- La8RuAg2C (lanthanum ruthenium silver carbide) [P-1, No. 2]: DFT (r2SCAN) electrons per atom (filled shells, Ag 4d) 9.7, band centre from the Fermi level (filled shells, Ag 4d) -4.94 eV, electrons per atom (filled shells, C 2p) 3.1, band centre from the Fermi level (filled shells, C 2p) -1.81 eV
- RbLi3Cd4F12 [Im-3]: DFT (r2SCAN) electrons per atom (filled shells, Rb 4p) 6.0, band centre from the valence band top (filled shells, Rb 4p) -7.72 eV, electrons per atom (filled shells, Cd 4d) 9.9, band centre from the valence band top (filled shells, Cd 4d) -4.97 eV, electrons per atom (filled shells, F 2p) 5.8, band centre from the valence band top (filled shells, F 2p) -1.83 eV
- intermetallic YRuGa3 [Pm-3m, No. 221]: DFT (r2SCAN) electrons per atom (filled shells, Ga 4p) 2.0, band centre from the Fermi level (filled shells, Ga 4p) -3.22 eV
- intermetallic Rh2FeAl [Fm-3m, No. 225]: DFT (r2SCAN) electrons per atom (filled shells, Rh 4d) 8.4, band centre from the Fermi level (filled shells, Rh 4d) -3.56 eV, electrons per atom (filled shells, Fe 3d) 6.4, band centre from the Fermi level (filled shells, Fe 3d) -4.43 eV, electrons per atom (filled shells, Al 3p) 2.3, band centre from the Fermi level (filled shells, Al 3p) -4.46 eV
- intermetallic Sr2Ag3Ga [Fmmm, No. 69]: DFT (r2SCAN) electrons per atom (filled shells, Ag 4d) 9.9, band centre from the Fermi level (filled shells, Ag 4d) -4.96 eV, electrons per atom (filled shells, Ga 4s) 1.6, band centre from the Fermi level (filled shells, Ga 4s) -6.11 eV, electrons per atom (filled shells, Ga 4p) 2.9, band centre from the Fermi level (filled shells, Ga 4p) -1.71 eV
- CaIr2Ge2 (calcium iridium germanide) [I4/mmm, No. 139]: DFT (r2SCAN) electrons per atom (filled shells, Ir 5d) 8.2, band centre from the Fermi level (filled shells, Ir 5d) -3.25 eV, electrons per atom (filled shells, Ge 4s) 1.5, band centre from the Fermi level (filled shells, Ge 4s) -9.69 eV, electrons per atom (filled shells, Ge 4p) 3.0, band centre from the Fermi level (filled shells, Ge 4p) -4.27 eV
- Nd2WC2 (neodymium tungsten carbide) [P42/mnm, No. 136]: DFT (r2SCAN) electrons per atom (filled shells, Nd 5d) 2.2, band centre from the Fermi level (filled shells, Nd 5d) -2.46 eV, electrons per atom (filled shells, W 5d) 4.6, band centre from the Fermi level (filled shells, W 5d) -3.29 eV, electrons per atom (filled shells, C 2p) 3.2, band centre from the Fermi level (filled shells, C 2p) -3.43 eV
- RbAu(SeO4)2 [C2/m, No. 12]: DFT (r2SCAN) electrons per atom (filled shells, O 2p) 4.8, band centre from the valence band top (filled shells, O 2p) -2.48 eV
- Sc3Al5 [Cmcm]: DFT (r2SCAN) electrons per atom (filled shells, Sc 3d) 2.0, band centre from the Fermi level (filled shells, Sc 3d) -1.54 eV, electrons per atom (filled shells, Al 3p) 2.3, band centre from the Fermi level (filled shells, Al 3p) -2.87 eV
- IrNb3S8 (iridium niobium sulfide) [C2/c, No. 15]: r2SCAN+rVV10 electrons per atom (filled shells, Ir 5d) 7.4, band centre from the Fermi level (filled shells, Ir 5d) -4.29 eV, electrons per atom (filled shells, Nb 4d) 4.0, electrons per atom (filled shells, S 3p) 4.4, band centre from the Fermi level (filled shells, S 3p) -3.83 eV
- TlMnCrO6 (thallium manganese chromium oxide) [C2, No. 5]: r2SCAN+U electrons per atom (filled shells, Tl 6s) 0.8, band centre from the valence band top (filled shells, Tl 6s) -5.95 eV, electrons per atom (filled shells, Tl 6p) 0.6, band centre from the valence band top (filled shells, Tl 6p) -4.09 eV, electrons per atom (filled shells, Mn 3d) 4.8, band centre from the valence band top (filled shells, Mn 3d) -4.24 eV
- K2UOs3O12 (potassium uranium osmium oxide) [C2, No. 5]: DFT (r2SCAN) electrons per atom (filled shells, K 3p) 6.0, band centre from the Fermi level (filled shells, K 3p) -13.61 eV, electrons per atom (filled shells, U 6d) 1.7, band centre from the Fermi level (filled shells, U 6d) -4.77 eV, electrons per atom (filled shells, U 5f) 2.5, band centre from the Fermi level (filled shells, U 5f) -3.03 eV
- BaIr2B2 (barium iridium boride) [Fddd, No. 70]: DFT (r2SCAN) electrons per atom (filled shells, Ba 5p) 5.9, band centre from the Fermi level (filled shells, Ba 5p) -13.15 eV, electrons per atom (filled shells, Ir 5d) 7.9, band centre from the Fermi level (filled shells, Ir 5d) -3.55 eV, electrons per atom (filled shells, B 2p) 2.6, band centre from the Fermi level (filled shells, B 2p) -4.02 eV
- Y3Ag4SnS8 (yttrium silver tin sulfide) [R-3m, No. 166]: DFT (r2SCAN) electrons per atom (filled shells, S 3p) 4.8, band centre from the Fermi level (filled shells, S 3p) -3.35 eV
- KLiCuI3 (potassium lithium copper iodide) [P21/m, No. 11]: r2SCAN+rVV10 electrons per atom (filled shells, K 3p) 6.0, band centre from the valence band top (filled shells, K 3p) -13.76 eV, electrons per atom (filled shells, Cu 3d) 9.9, band centre from the valence band top (filled shells, Cu 3d) -1.40 eV, electrons per atom (filled shells, I 5p) 5.6, band centre from the valence band top (filled shells, I 5p) -2.38 eV
- Ag10In6Ga [P-31m]: DFT (r2SCAN) electrons per atom (filled shells, Ga 4s) 1.3, band centre from the Fermi level (filled shells, Ga 4s) -5.64 eV, electrons per atom (filled shells, Ga 4p) 2.1, band centre from the Fermi level (filled shells, Ga 4p) -3.54 eV
- K3LiMo2O8 [P-3m1]: DFT (r2SCAN) electrons per atom (filled shells, K 3p) 6.0, band centre from the valence band top (filled shells, K 3p) -10.95 eV, electrons per atom (filled shells, Mo 4d) 3.5, band centre from the valence band top (filled shells, Mo 4d) -3.15 eV, electrons per atom (filled shells, O 2p) 4.9, band centre from the valence band top (filled shells, O 2p) -1.43 eV
- Ti3RhGe2 (titanium rhodium germanide) [Immm, No. 71]: DFT (r2SCAN) electrons per atom (filled shells, Ge 4p) 3.2, band centre from the Fermi level (filled shells, Ge 4p) -3.49 eV
- KLaGeSe4 [P21, No. 4]: r2SCAN+rVV10 electrons per atom (filled shells, K 3p) 6.0, band centre from the valence band top (filled shells, K 3p) -13.35 eV, electrons per atom (filled shells, La 5d) 1.7, electrons per atom (filled shells, La 4f) 0.2, band centre from the valence band top (filled shells, La 4f) -1.10 eV, electrons per atom (filled shells, Ge 4s) 1.2
- intermetallic Zr13Fe2 [P-1, No. 2]: DFT (r2SCAN) electrons per atom (filled shells, Zr 4d) 3.1, band centre from the Fermi level (filled shells, Zr 4d) -1.52 eV, electrons per atom (filled shells, Fe 3d) 6.9, band centre from the Fermi level (filled shells, Fe 3d) -1.91 eV
- intermetallic Ce2CoNi2 [C2/m, No. 12]: DFT (r2SCAN) electrons per atom (filled shells, Ce 5d) 2.8, band centre from the Fermi level (filled shells, Ce 5d) -2.56 eV, electrons per atom (filled shells, Ce 4f) 1.1, band centre from the Fermi level (filled shells, Ce 4f) -1.31 eV, electrons per atom (filled shells, Co 3d) 7.8, band centre from the Fermi level (filled shells, Co 3d) -2.01 eV
- W3NiB3 (tungsten nickel boride) [Cmcm, No. 63]: DFT (r2SCAN) electrons per atom (filled shells, W 5d) 4.9, band centre from the Fermi level (filled shells, W 5d) -4.16 eV, electrons per atom (filled shells, Ni 3d) 8.7, band centre from the Fermi level (filled shells, Ni 3d) -3.16 eV, electrons per atom (filled shells, B 2p) 2.6, band centre from the Fermi level (filled shells, B 2p) -5.71 eV
- KYbW2O8 (potassium ytterbium tungsten oxide) [C2/c, No. 15]: DFT (r2SCAN) electrons per atom (filled shells, W 5d) 3.1, band centre from the valence band top (filled shells, W 5d) -4.08 eV, electrons per atom (filled shells, O 2p) 4.8, band centre from the valence band top (filled shells, O 2p) -2.34 eV
- AgPdCrO4 (silver palladium chromium oxide) [Imma, No. 74]: r2SCAN+U electrons per atom (filled shells, O 2p) 4.9, band centre from the valence band top (filled shells, O 2p) -4.05 eV
- CsPdTe (cesium palladium telluride) [C2/m, No. 12]: r2SCAN+rVV10 electrons per atom (filled shells, Cs 5p) 6.0, band centre from the Fermi level (filled shells, Cs 5p) -9.23 eV, electrons per atom (filled shells, Pd 4d) 9.4, band centre from the Fermi level (filled shells, Pd 4d) -2.52 eV, electrons per atom (filled shells, Te 5s) 1.8, band centre from the Fermi level (filled shells, Te 5s) -11.38 eV
- HgFeF6 [P-1]: r2SCAN+U electrons per atom (filled shells, Hg 5d) 9.8, band centre from the valence band top (filled shells, Hg 5d) -3.90 eV, electrons per atom (filled shells, Fe 3d) 5.4, band centre from the valence band top (filled shells, Fe 3d) -5.82 eV, electrons per atom (filled shells, F 2p) 5.6, band centre from the valence band top (filled shells, F 2p) -2.72 eV
- intermetallic FeRhIr4 [Pmmm, No. 47]: DFT (r2SCAN) electrons per atom (filled shells, Fe 3d) 6.5, band centre from the Fermi level (filled shells, Fe 3d) -3.35 eV, electrons per atom (filled shells, Rh 4d) 8.2, band centre from the Fermi level (filled shells, Rh 4d) -3.33 eV, electrons per atom (filled shells, Ir 5d) 7.9, band centre from the Fermi level (filled shells, Ir 5d) -3.84 eV
- intermetallic Y2Hf5Ir3 [Cmc21, No. 36]: DFT (r2SCAN) electrons per atom (filled shells, Y 4d) 2.1, band centre from the Fermi level (filled shells, Y 4d) -2.03 eV, electrons per atom (filled shells, Hf 5d) 3.0, band centre from the Fermi level (filled shells, Hf 5d) -2.24 eV, electrons per atom (filled shells, Ir 5d) 7.9, band centre from the Fermi level (filled shells, Ir 5d) -3.30 eV
- intermetallic YAuZn3 [P21/m, No. 11]: DFT (r2SCAN) electrons per atom (filled shells, Y 4d) 2.6, band centre from the Fermi level (filled shells, Y 4d) -2.65 eV, electrons per atom (filled shells, Au 5d) 9.6, band centre from the Fermi level (filled shells, Au 5d) -5.26 eV, electrons per atom (filled shells, Zn 3d) 10, band centre from the Fermi level (filled shells, Zn 3d) -7.65 eV
- ErHCl [R-3m]: r2SCAN+rVV10 electrons per atom (filled shells, Er 5d) 2.0, band centre from the Fermi level (filled shells, Er 5d) -4.62 eV, electrons per atom (filled shells, H 1s) 1.1, band centre from the Fermi level (filled shells, H 1s) -6.69 eV, electrons per atom (filled shells, Cl 3p) 5.3, band centre from the Fermi level (filled shells, Cl 3p) -6.60 eV
- NaYAs2O7 [C2, No. 5]: DFT (r2SCAN) electrons per atom (filled shells, O 2p) 5.0, band centre from the valence band top (filled shells, O 2p) -1.88 eV
- KAgSeO4 [P31c, No. 159]: DFT (r2SCAN) electrons per atom (filled shells, K 3p) 6.0, band centre from the valence band top (filled shells, K 3p) -11.93 eV, electrons per atom (filled shells, Ag 4d) 9.9, band centre from the valence band top (filled shells, Ag 4d) -1.14 eV, electrons per atom (filled shells, Se 4p) 1.4, band centre from the valence band top (filled shells, Se 4p) -6.05 eV